{"formula": "Ge1 S2", "sg": "P4_2/nmc", "xc": "r²SCAN+D4", "net magnetization [μB per atom]": 0.00}
{"formula": "Ac1 Ca1 Pt4", "sg": "F-43m", "xc": "r2SCAN", "net magnetization [μB per atom]": 0.00}
{"formula": "O3 Sc1 Ti1", "sg": "R-3", "xc": "r²SCAN+U", "net magnetization [μB per atom]": 0.00}
{"formula": "Pd2 Zr1", "sg": "I4/mmm", "xc": "r2SCAN", "net magnetization [μB per atom]": 0.00}
{"formula": "Ga5 La3 O12", "sg": "Ia-3d", "xc": "HSE06+D3", "net magnetization [μB per atom]": 0.00}
{"formula": "Mg14 O16 V1 Zn1", "sg": "P4/mmm", "xc": "r²SCAN+U", "net magnetization [μB per atom]": 0.00}
{"formula": "DyScS3", "sg": "Pnma", "xc": "r2SCAN", "remark": "4f moments left out", "net magnetization [μB per atom]": 0.00}
{"formula": "PbCu2Te2S", "sg": "Imm2", "xc": "r2SCAN", "net magnetization [μB per atom]": 0.00}
{"formula": "N4 Y5 Zr1", "sg": "C2/m", "xc": "r2SCAN", "net magnetization [μB per atom]": 0.00}
{"formula": "ScInS3", "sg": "R3c", "xc": "r2SCAN", "net magnetization [μB per atom]": 0.00}
{"formula": "K1 O5 Sr2 Ta1", "sg": "I4/mcm", "xc": "r2SCAN", "net magnetization [μB per atom]": 0.00}
{"formula": "Mg3NiO4", "sg": "Pm-3m", "xc": "r²SCAN+U", "net magnetization [μB per atom]": 0.00}
{"formula": "BaCdOTe", "sg": "P4/nmm", "xc": "r2SCAN", "remark": "the magnetic order is undecided", "net magnetization [μB per atom]": 0.02}
{"formula": "Er1 Li1 O2", "sg": "P2_1/c", "xc": "r2SCAN", "remark": "4f moments left out", "net magnetization [μB per atom]": 0.00}
{"formula": "Ag2MgSiSe3S", "sg": "Pc", "xc": "r2SCAN", "net magnetization [μB per atom]": 0.00}
{"formula": "ordered Mg0.8Zn0.2Te", "sg": "R3m", "xc": "r²SCAN+rVV10", "net magnetization [μB per atom]": 0.00}
{"formula": "Br1 I2 O1 W1", "sg": "P4_2/mnm", "xc": "HSE06", "net magnetization [μB per atom]": 0.00}
{"formula": "Al1 Ni4 Si3 Y2", "sg": "P-4m2", "xc": "PBEsol", "net magnetization [μB per atom]": 0.00}
{"formula": "Ac1 Bi1", "sg": "Fm-3m", "xc": "r2SCAN", "net magnetization [μB per atom]": 0.00}
{"formula": "tetragonal Cu2CdGeSe4", "xc": "HSE06", "net magnetization [μB per atom]": 0.00}
{"formula": "Pt3Te2", "sg": "R32", "xc": "r²SCAN+rVV10", "net magnetization [μB per atom]": 0.00}
{"formula": "CaLaZn10", "sg": "P6/mmm", "xc": "r2SCAN", "net magnetization [μB per atom]": 0.00}
{"formula": "Ba1 Mg5 Sb4", "sg": "P-3m1", "xc": "r²SCAN+rVV10", "net magnetization [μB per atom]": 0.00}
{"formula": "B2 Nb1 O6 Rb1", "sg": "Pmn2_1", "xc": "r²SCAN+rVV10", "net magnetization [μB per atom]": 0.00}